Simulation summary

According to r2SCAN+SOC, Mo₅Ta in Cmmm, No. 65 has a theoretical VBM–CBM gap of 0.00 eV.
According to optB88-vdW, AgZrHf in P4/nmm, No. 129 has a theoretical VBM–CBM gap of 0.00 eV.
According to HSEsol, Co₃GeAl₂ in P4/mmm, No. 123 has a theoretical VBM–CBM gap of 0.00 eV.
At the HSE06 level, Y2AgAuS4 in Pm shows a theoretical VBM–CBM gap of 2.31 eV.
According to r2SCAN+D3(BJ), HgSrBaSb₂ in Cmc2₁, No. 36 has a theoretical VBM–CBM gap of 0.36 eV.
At the r2SCAN0 level, Al4NP2As in R3m shows a theoretical VBM–CBM gap of 1.46 eV.
According to HSE12s, In₂AlBaGe in Imm2, No. 44 has a theoretical VBM–CBM gap of 0.00 eV.
According to HSE06, TaAgCs₂Se₄ in Fddd, No. 70 has a theoretical VBM–CBM gap of 3.04 eV.